First-principles data

1. amorphous 1:3:6 indium-gallium-zinc oxide, Zn atom (bonded to 4 O and 1 H; to 4 O without the defect; 1.75 Å from the defect) at an O vacancy with one H 4.2 Å away (charge -1; as H on metal; the missing O was bonded to 1 Ga and 3 Zn; the metals nearest to the vacant site are Zn at 1.4 Å, Zn at 1.4 Å, Zn at 1.6 Å, Zn at 3.4 Å and Zn at 3.4 Å): LAK on r2SCAN geometries (remark: such values missed their lab check; a learned potential made the glass; metals trap two of the electrons, and in HSE06 such forms are almost never as stable as charge +1) ⁶⁷Zn NQCC (C_Q) 9.0 MHz
2. cubic diamond (carbon), substitutional Os impurity, charge -1, spin 1/2, about C3v symmetry, nucleus: C with 3 C at 1.50 Å and 1 Os at 1.82 Å, 1.82 Å from the atom with the most spin: r2SCAN on HSE06 geometries site spin magnetisation (Voronoi-cell integration) 0.173 electrons
3. sapphire (alumina), Mo in an interstitial position, charge +2, spin 1, about S6 symmetry, nucleus: O with 4 Al at 1.87 to 1.97 Å, 4.25 Å from the atom with the most spin, mean of 6 alike: PBEsol on HSE06 geometries ¹⁷O isotropic hyperfine coupling constant -0.60 MHz, ¹⁷O anisotropic HFCC A<sub>aniso</sub> (A∥ = A<sub>iso</sub> + 2A_aniso) -0.26 MHz, ¹⁷O quadrupole coupling constant 2.12 MHz, site spin magnetisation (Voronoi-cell integration) 0.002 electrons
4. Li+Ga co-substituted rocksalt ZnO (cation-site fractions: 16.7% Li, 16.7% Ga), stress-free, Zn<sub>32</sub>Li<sub>8</sub>Ga<sub>8</sub>O<sub>48</sub> SQS supercell, one configuration: HSE06 on r2SCAN+rVV10 geometries (remark: not checked against measurements) valence band top measured from that of the wurtzite phase, using anion alignment -0.34 eV, conduction band minimum relative to that of the wurtzite phase, anion-aligned 0.50 eV
5. hexagonal molybdenum phosphide [P-6m2], P-site Os, chemical-potential range limited by precipitation of the pure elements or by vacancies forming spontaneously, without other compounds as competing phases: RPBE on r2SCAN geometries (remark: not checked against measurements) defect formation energy of dissolved Os, Mo-rich chemical potentials, bulk Os reference 3.42 eV, defect formation energy of dissolved Os, P-rich chemical potentials, bulk Os reference 4.67 eV
6. ZrSiO4 [I41/amd], F on O's site next to Y on Zr's site, charge +1, spin 1/2, about C1 symmetry: PBEsol on HSE06 geometries combined contribution of all fluorine atoms to the net spin magnetisation 0.00 electrons, combined contribution of all oxygen atoms to the net spin magnetisation 1.03 electrons, combined contribution of all silicon atoms to the net spin magnetisation -0.01 electrons, combined contribution of all yttrium atoms to the net spin magnetisation 0.00 electrons, combined contribution of all zirconium atoms to the net spin magnetisation -0.02 electrons
7. reduced-density amorphous InGaZnO<sub>4</sub> (ρ = 4.75 g cm⁻³), Ga atom (bonded to 4 O; 3.26 Å from the defect) at an O vacancy with one H 4.3 Å away (charge +1; as H on metal; the missing O was bonded to 2 In and 1 Ga; the metals nearest to the vacant site are Ga at 1.9 Å, In at 2.4 Å, In at 2.9 Å, Zn at 3.3 Å and Zn at 4.0 Å): DFT (r2SCAN) (remark: not checked against measurements; a learned potential made the glass; without the cell's charged background, about 0.2 eV higher per unit of positive charge; with the core hole its sign may differ) initial-state Ga 1s core-level binding energy shift relative to the Ga average in the defect-free film 0.40 eV, initial-state ΔBE(Ga 1s) vs. the same atom without the defect 0.03 eV
8. gaseous Ni(PH3), name: (phosphine)nickel: r2SCAN-D4//ωB97X-D3(BJ) (remark: not checked against measurements; the double hybrid and the other functionals disagree; this method's vertical and adiabatic electronic energies are in an impossible order, so at least one is poor) VEA 0.45 eV
9. planar-constrained hexagonal h-ZnO with 8.33% of the cations replaced by Ca, wz (0001) in-plane lattice, ε<sub>∥</sub> = +2%, 1 SQS, Zn<sub>44</sub>Ca<sub>4</sub>O<sub>48</sub>: DFT (PBEsol) (remark: not checked against measurements) energy above the wurtzite film 135.1 meV per formula unit
10. bare Ir(111) surface, band of the symmetric N-C stretch of CH3 bonded to N (4 modes per cell) at the reacting site after the step Hf(NMe2)4 → Hf(NMe2)3* + NMe2*, in-plane cell area of 1.0 nm²: DFT (PBEsol) (remark: the product may have lower forms) mean bond length ⟨r⟩ of the stretching bonds 1.457 angstrom
11. bare monoclinic HfO2(001), ordered monolayer of the alcohol C10H5F17O (R-OH → RO* + H*, R = 1H,1H,2H,2H-perfluorodecyl, H* on a surface anion), 1.9 molecules per nm², 1 per cell: r2SCAN+rVV10 on rev-vdW-DF2 geometries (remark: this kind of calculation missed its lab check; such changes were mostly too negative; the surface may rebuild to a lower form; the reference surface relaxed to a lower form) work function change upon coating (vacuum level shift, no band bending) -0.57 eV
12. amorphous oxide of In and Ga in the atomic ratio 1:5, O atom (bonded to 1 In and 2 Ga; 2.73 Å from the defect) at interstitial H (charge -1; as H on metal; nearest metals Ga at 1.6 Å, In at 2.0 Å, In at 3.3 Å, Ga at 3.4 Å and Ga at 3.5 Å): LAK on r2SCAN geometries (remark: such values missed their lab check; a learned potential made the glass; usually not the lowest form at this charge; the sign means little, as η is near 1) ¹⁷O C_Q 4.33 MHz
13. reaction Hf(CH3O)(MeCp)2(CH3)(NH3)* → Hf(CH3O)(MeCp)2(CH3)(NH2)* + H* on Hf/N-terminated HfN(100): harmonic transition-state theory on rev-vdW-DF2 (remark: this method missed its lab check on barriers; the barrier may be too low, as DFT didn't follow the whole path; the barrier may be far too high, as the path may not begin at the reactant's lowest pose) log10 k<sub>f</sub>(200 °C) in s⁻¹ -6.8, log10 k<sub>f</sub>(300 °C) in s⁻¹ -3.3, log10 k<sub>f</sub>(400 °C) in s⁻¹ -0.8, log10 of the reverse rate constant in s⁻¹ at 300 °C, per site at unit coverages -5.4
14. gaseous As(SH)2, name: bis(sulfanyl)arsenic: binary-encounter-Bethe (BEB) theory on G0W0 levels//ωB97X-D3(BJ) (remark: not checked against measurements) total electron-impact ionization cross section at 50 eV 13.0 Å², total electron-impact ionization cross section at 70 eV 12.9 Å², total electron-impact ionization cross section at 100 eV 11.9 Å², total electron-impact ionization cross section at 200 eV 8.68 Å², total electron-impact ionization cross section at 500 eV 4.77 Å², total electron-impact ionization cross section at 1000 eV 2.82 Å²
15. reaction 5 MoH2Cp2(g) + 3/2 Si2H6(g) → Mo5Si3(s) + 10 CpH(g) + 9/2 H2(g): optB88-vdW//rev-vdW-DF2 (remark: this method missed its lab check, putting depositions too far uphill) ΔE<sub>elec</sub> of reaction -2.36 eV, ΔG at 200 °C with each gas at 1 bar -7.82 eV, ΔG at 300 °C with each gas at 1 bar -9.00 eV, ΔG at 400 °C with each gas at 1 bar -10.15 eV
16. gas-phase formation of SiHBr<sub>3</sub> and GeH<sub>3</sub>Br from SiBr<sub>4</sub> and GeH<sub>4</sub> via ligand exchange: r2SCAN-D4//ωB97X-D3(BJ) (remark: not checked against measurements) Δ<sub>r</sub>H(298 K) 7.4 kJ/mol
17. surface-hydroxylated m-ZrO<sub>2</sub>(-111) (4.5 OH_br/nm²), S atom (bonded to H and C, and to Zr of the surface; donating an H bond to O) of intact adsorbed BuSH, surface coverage 0.75 nm⁻²: PBEsol ΔSCF on r2SCAN+rVV10 geometries (remark: its lab check passed, but had no case like this; at best metastable, as a reacted form is lower; a bond of the surface opens) E<sub>B</sub>(S 2p3/2) (adsorbate-free surface E<sub>vac</sub> = 0, calibrated to one experimental line) 167.59 eV
18. a shorted capacitor of wurtzite Al0.67Sc0.33N (0001) between Mo(110) electrodes, 8 cation planes thick, ordered alloy with zigzag chains of the rarer cation, bcc Mo strained to fit the film, abrupt single-domain model, with 1/3 H added for each outermost cation at its top interface, at the bottom electrode: LDA on r2SCAN+rVV10 geometries (remark: the same calculation in r2SCAN+rVV10 missed its lab check; includes any change in the interface's bonding) Φ<sub>n</sub>(P away from electrode) − Φ<sub>n</sub>(P toward electrode) -0.27 eV
19. chlorine-terminated Si<sub>0.5</sub>Ge<sub>0.5</sub> (100) in the 2×1 reconstruction with singly capped dimer atoms, one impact of a neutral 15 eV Ar atom, incidence angle 0° from the normal, aiming point displaced 0.1 Å from the centre of the widest gap between the outermost atoms, closest approach of the incident line 1.85 Å to Ge 1.2 Å down and 0.23 Å to Ge 2.5 Å down from the top, substrate temperature 0 K, at the moment of largest force on the projectile: r2SCAN molecular dynamics (remark: one trajectory, not a mean) projectile force F<sub>proj</sub> 16.2 eV/Å, instantaneous distance of the projectile from the nearest germanium atom 1.87 angstrom, depth of the impinging particle referenced to the topmost atom of the host (positive downwards) 0.80 angstrom, kinetic energy (KE) of the impinging particle 1.79 eV
20. amorphous 1:2:1 indium-gallium-zinc oxide, O atom (neighbours Ga at 1.88 Å (which has 4 O), In at 2.07 Å (4 O), Zn at 2.09 Å (4 O), Ga at 2.11 Å (5 O); 2.47 Å from the defect) at an O vacancy (charge +2; the missing O was bonded to 2 In, 1 Ga and 1 Zn; nearest metals Ga at 2.1 Å, In at 2.3 Å, Zn at 2.6 Å, In at 3.1 Å and Zn at 3.3 Å): LAK ΔSCF on r2SCAN geometries (remark: not checked against measurements; a learned potential made the glass; without the cell's charged background, about 0.2 eV higher per unit of positive charge) O 1s core-level binding energy shift relative to the O average in the defect-free film 0.85 eV
21. wurtzite AlN [P63mc], Pt on Al's site, net spin 1 μB at charge +2 and 2 μB at charge +1: DD-r2SCAN (remark: such values missed their lab check) FWHM at 0 K of the luminescence from electron capture by a centre of charge +2 0.51 eV
22. reaction CH<sub>3</sub>* → CH<sub>2</sub>* + H* on Ni/Si-terminated NiSi(111) with 5.2 CH<sub>3</sub> per nm² preadsorbed, in-plane cell area 1.16 nm²: rev-vdW-DF2 C-H bond length in the transition state (breaking bond) 1.94 angstrom, abs(ν<sub>imag</sub>) at the TS, rigid slab 404 1/cm, Bader charge on the adsorbate in the transition state (net) -0.89 e, zero-point energy correction to the forward activation energy -0.11 eV
23. alpha-quartz silica, Si-site Tc, charge +1, spin 1, about C2 symmetry, nucleus: Tc with 4 O at 1.80 Å, part of the defect and with the most spin: r2SCAN on HSE06 geometries (remark: not checked against measurements) quadrupole coupling constant C<sub>Q</sub> of ⁹⁹Tc -12.9 MHz
24. hcp-Ru (21-31) twin boundary (solute: Cl), 1.07 at/nm² of solute: DFT (PBEsol) (remark: the same calculation in r2SCAN missed its lab check) min. E<sub>seg</sub>, E(most stable segregation site) − E(most stable site in bulk Ru) -2.29 eV